| Crystal | Functional | Remark | Result |
|---|---|---|---|
| individual Ta adatom at the Pt(111) B-step with triangular microfacets | transition-state theory on r2SCAN+rVV10 with PBEsol's prefactor | this method missed its lab check on barriers; the adatom is metastable, as it's lower once it enters or rearranges the surface; the slab's magnetism may be an artefact; the prefactor is assumed, and may be tenfold off | rate constant k(25 °C) per path for descent of the step by the exchange mechanism 1.6e+11 s⁻¹ |
| a single Co adatom at a B step (with a triangular microfacet) of Pd(111) | transition-state theory on r2SCAN+rVV10 with PBEsol's prefactor | this method missed its lab check on barriers; the adatom is metastable, as it's lower once it enters or rearranges the surface; the slab's magnetism may be an artefact; the prefactor is assumed, and may be tenfold off | rate constant k(25 °C) per path for descent of the step by the exchange mechanism 4.8e+09 s⁻¹; rate constant k(100 °C) per path for descent of the step by the exchange mechanism 1.7e+10 s⁻¹; rate constant k(250 °C) per path for descent of the step by the exchange mechanism 7.6e+10 s⁻¹ |
| individual Co adatom at the Zr(0001) B-step with triangular microfacets | transition-state theory on RPBE with PBEsol's prefactor | the same calculation in r2SCAN+rVV10 missed its lab check on barriers; the program warned about an electronic state; functionals disagree on its spin; the slab's magnetism may be an artefact; the prefactor is assumed, and may be tenfold off | rate constant k(25 °C) per path for descent of the step by the exchange mechanism 2e+07 s⁻¹; rate constant k(100 °C) per path for descent of the step by the exchange mechanism 2.4e+08 s⁻¹; rate constant k(250 °C) per path for descent of the step by the exchange mechanism 4.1e+09 s⁻¹; rate constant k(400 °C) per path for descent of the step by the exchange mechanism 1.9e+10 s⁻¹ |
| a single Al adatom at a B step (with a triangular microfacet), with Ta in every second site of its edge, of Al(111) | transition-state theory on RPBE with r2SCAN+rVV10's prefactor | the same calculation in r2SCAN+rVV10 missed its lab check on barriers; the added element's arrangement is assumed; the prefactor is assumed, and may be tenfold off; only a scale, as the barrier is under 3 kT | rate constant k(250 °C) per path for descent of the step by the exchange mechanism 1.7e+11 s⁻¹; rate constant k(400 °C) per path for descent of the step by the exchange mechanism 3.2e+11 s⁻¹ |
| lone Pd adatom at a step of Au(100) whose edge runs along a close-packed row | transition-state theory on RPBE with r2SCAN+rVV10's prefactor | the same calculation in r2SCAN+rVV10 missed its lab check on barriers; the prefactor is assumed, and may be tenfold off | rate constant k(25 °C) per path for descent of the step by the exchange mechanism 920000 s⁻¹; rate constant k(100 °C) per path for descent of the step by the exchange mechanism 1.9e+07 s⁻¹; rate constant k(250 °C) per path for descent of the step by the exchange mechanism 5.9e+08 s⁻¹; rate constant k(400 °C) per path for descent of the step by the exchange mechanism 4e+09 s⁻¹ |
| individual Cr adatom at the Rh(111) B-step with triangular microfacets | transition-state theory on PBEsol | the same calculation in r2SCAN+rVV10 missed its lab check on barriers; the search for paths was incomplete; a saddle lies slightly off the traced path; the prefactor is assumed, and may be tenfold off | rate constant k(25 °C) per path for descent of the step by the exchange mechanism 1.2e+09 s⁻¹; rate constant k(100 °C) per path for descent of the step by the exchange mechanism 5.5e+09 s⁻¹; rate constant k(250 °C) per path for descent of the step by the exchange mechanism 3.2e+10 s⁻¹; rate constant k(400 °C) per path for descent of the step by the exchange mechanism 8.6e+10 s⁻¹ |
| a single Zr adatom at an A step (with a square microfacet) of Re(0001) | transition-state theory on PBEsol with r2SCAN+rVV10's prefactor | the same calculation in r2SCAN+rVV10 missed its lab check on barriers; the prefactor is assumed, and may be tenfold off | rate constant k(25 °C) per path for descent of the step by the exchange mechanism 0.0050 s⁻¹; rate constant k(100 °C) per path for descent of the step by the exchange mechanism 4.3 s⁻¹; rate constant k(250 °C) per path for descent of the step by the exchange mechanism 9400 s⁻¹; rate constant k(400 °C) per path for descent of the step by the exchange mechanism 670000 s⁻¹ |
| a single Ag adatom at a B step (with a triangular microfacet) of Hf(0001) | transition-state theory on PBEsol | the same calculation in r2SCAN+rVV10 missed its lab check on barriers; the prefactor is assumed, and may be tenfold off | rate constant k(25 °C) per path for descent of the step by the exchange mechanism 5.2 s⁻¹; rate constant k(100 °C) per path for descent of the step by the exchange mechanism 1000 s⁻¹; rate constant k(250 °C) per path for descent of the step by the exchange mechanism 420000 s⁻¹; rate constant k(400 °C) per path for descent of the step by the exchange mechanism 1.2e+07 s⁻¹ |
| individual Sn adatom at the Ru(0001) B-step with triangular microfacets | transition-state theory on RPBE with PBEsol's prefactor | the same calculation in r2SCAN+rVV10 missed its lab check on barriers; the prefactor is assumed, and may be tenfold off | rate constant k(25 °C) per path for descent of the step by the exchange mechanism 0.017 s⁻¹; rate constant k(100 °C) per path for descent of the step by the exchange mechanism 11 s⁻¹; rate constant k(250 °C) per path for descent of the step by the exchange mechanism 16000 s⁻¹; rate constant k(400 °C) per path for descent of the step by the exchange mechanism 960000 s⁻¹ |
| Zn monomer at a B step, the kind with triangular microfacets, on Zn(0001) | transition-state theory on r2SCAN+rVV10 | this method missed its lab check on barriers; the prefactor is assumed, and may be tenfold off; only a scale, as the barrier is under 3 kT | rate constant k(25 °C) per path for descent of the step by the exchange mechanism 9.7e+10 s⁻¹; rate constant k(100 °C) per path for descent of the step by the exchange mechanism 1.5e+11 s⁻¹; rate constant k(250 °C) per path for descent of the step by the exchange mechanism 2.3e+11 s⁻¹; rate constant k(400 °C) per path for descent of the step by the exchange mechanism 3e+11 s⁻¹ |